CoNiPAs [Pmm2] | WC (remark: doubtful: it includes the strain energy of another functional's geometry) | ΔEf: -0.40 eV atom⁻¹